Computed values

| crystal | symmetry | case | functional | remark | ⁵³Cr quadrupole coupling constant [MHz] |
|---|---|---|---|---|---|
| anatase TiO₂ | I4₁/amd, no. 141 | chromium on the titanium site, charge +1, spin 1/2, about Cs symmetry, nucleus: Cr with 6 O at 1.63 to 2.07 Å, part of the defect and with the most spin | DD-PBE0 on HSE06 geometries | not checked against measurements | -11.5 |
| BN | F4̄3m, no. 216 | chromium on the boron site, charge -1, spin 2, about Cs symmetry, nucleus: Cr with 4 N at 1.84 to 1.87 Å, part of the defect and with the most spin | r2SCAN on HSE06 geometries | not checked against measurements | -53.7 |
| zinc-blende GaAs | F-43m | Cr on Ga's site, charge 0, spin 3/2, about C3v symmetry, nucleus: Cr with 4 As at 2.46 to 2.47 Å, part of the defect and with the most spin | DD-PBE0 on HSE06 geometries | not checked against measurements | 26.2 |
| sapphire (Al₂O₃) | - | chromium on the aluminum site, charge -1, spin 2, about C1 symmetry, nucleus: Cr with 6 O at 1.97 to 2.20 Å, part of the defect and with the most spin | PBEsol on HSE06 geometries | not checked against measurements | -33.5 |